{"formula": "F monomer on Ru(10-10)", "xc": "transition-state theory on r²SCAN+rVV10 with PBEsol's prefactor", "remark": "this method missed its lab check on barriers; the slab's magnetism may be an artefact; only a scale, as the barrier is under 3 kT", "k_hop per path along the easiest direction (T = 400 °C) [s⁻¹]": 4e+11}
{"formula": "B monomer on Al(110)", "xc": "transition-state theory on PBEsol with r²SCAN+rVV10's prefactor", "remark": "the same calculation in r2SCAN+rVV10 missed its lab check on barriers; the prefactor is assumed, and may be tenfold off", "k_hop per path along the easiest direction (T = 25 °C) [s⁻¹]": 130, "k_hop per path along the easiest direction (T = 100 °C) [s⁻¹]": 20000, "k_hop per path along the easiest direction (T = 250 °C) [s⁻¹]": 6.5e+06, "k_hop per path along the easiest direction (T = 400 °C) [s⁻¹]": 1.6e+08}